Simulation summary

Crystal & Space group & Functional & Bulk modulus K [GPa] \\
\hline
As4Se7 & No. 2 & rVV10 & 23 \\